Computed values

At the rev-vdW-DF2 level, the band of the bend of CH bonded to two C and two Mo (mixed with the C-C stretch of CH bonded to two C and two Mo; the 6th highest in wavenumber of 7 such; 4 modes per cell) at the reacting site before the step C5H5* + H* → CpH (earlier: CpH dissociates at a bond to H) on clean Mo(110) (in-plane cell area of 1.1 nm²) (remark: such values missed their lab check in r2SCAN+rVV10) shows an intensity-weighted average harmonic wavenumber of 872 cm^-1. At the r2SCAN+rVV10 level, the reaction O-H* + O-Ti(OiPr)3* → (O)2Ti(OiPr)2* + iPrOH (later ligand exchange; following O-H* + Ti(OiPr)4 → O-Ti(OiPr)3* + iPrOH; the grafted Ti is bonded to two O of the surface) on hydroxylated monoclinic HfO2(-111) surface with terminal and bridging OH densities of 2.3 and 2.3 nm⁻², respectively (A = 1.31 nm² per surface cell) shows a Bader charge of the reacting H atom at the transition state of 0.64 e and a Bader charge of the reacting Ti atom at the transition state of 2.26 e. According to HSE06 on r2SCAN geometries, a Ga atom (bonded to 4 O; 3.12 Å from the defect) at interstitial H (charge -1; as H on metal; nearest metals Zn at 1.7 Å, Ga at 1.7 Å, Zn at 2.8 Å, Ga at 3.1 Å and Ga at 3.1 Å) in amorphous Ga-Zn-O with Ga:Zn = 5:1 (remark: such values missed their lab check; a learned potential made the glass; usually not the lowest form at this charge; the sign means little, as η is near 1) has a ⁷¹Ga quadrupole coupling constant (C_Q) of 18.6 MHz. According to r2SCAN+rVV10, a free-standing (011) slab of antipolar orthorhombic (Pbca) Hf0.5Zr0.5O2 with 8 cation layers (indexing cell: 10.0 × 5.2 × 5.1 Å, cation order: alternating Hf/Zr planes, H2O coverage: 3 per 73 Å² cell on each face) (remark: not checked against measurements) has an E_form from bulk monoclinic P21/c and free molecular H2O at 0 K of 217.9 meV per cation and an energy of the parent bulk crystal relative to the bulk monoclinic (P21/c) phase of 21.6 meV per cation. According to r2SCAN+rVV10, the ligand transfer F* + Zn(C2H5)2 → C2H5* + ZnF(C2H5), which hands C2H5 to a top Al atom (originally bonded to 3 O and 3 F) on fluorinated α-Al2O3 (0001) surface with an F coverage of 15.3 nm⁻² (surface area of 1.37 nm² per cell) has a length of the C–Al bond formed in the reaction, in the product geometry of 2.05 Å. According to HSE06 hybrid DFT, the Mg_B-Va_N associate in hexagonal boron nitride (at the measured lattice, charge -1, spin 1/2, about Cs symmetry, nucleus: N with 3 B at 1.44 to 1.45 Å, 3.28 Å from the atom with the most spin, mean of 2 alike) has a ¹⁴N A-tensor eigenvalue of smallest magnitude of 1.22 MHz, a ¹⁴N HFC principal value Aii (second largest in magnitude) of 1.25 MHz, a largest-magnitude principal component of the nitrogen-14 hyperfine interaction of 2.47 MHz and a core-polarization correction to the ¹⁴N Fermi-contact hyperfine coupling of -0.29 MHz. According to r2SCAN meta-GGA, defect complex of N_O and F near the interface of amorphous HfO2 on amorphous In2O3 (depth in a-In2O3 = 2.3 Å, relative to interface 1) (remark: one site in one model; the glass itself may hold the carrier; includes a wider rearrangement of the stack; the same calculation in HSE06 missed its lab check) has a defect level (+4/+3) above EV of a-In2O3 of 0.88 eV. According to LAK on r2SCAN geometries, α-Ga2O3 (R-3c) with 1.04 at.% of the O sublattice occupied by H (6.5×10^20 cm^-3) (periodic charge-neutral doping, pristine r2SCAN lattice constants, SOC not included) (remark: not checked against measurements) has an energy shift of the top of the valence band on doping, with the cores of the host atoms lined up of -0.018 eV, a band-unfolding weight of the VBM state of 96 %, a proportion of the VBM wavefunction residing on H of 0.0 %, a CBM energy of the doped crystal relative to the pristine CBM, after alignment at the host cores of 0.066 eV, a band-unfolding weight of the CBM state of 97 % and a H-projected weight of the conduction-band edge of 0.7 %.